Computed values

## chalcopyrite AgInS2 (I-42d), (110) surface
r2SCAN meta-GGA results
E_surf: 0.45 J/m2